DFT results

[DFT-PBEsol] zinc-blende InSb (F-43m), Gd substituting for In, 1 in 16: substitution energy = -0.41 eV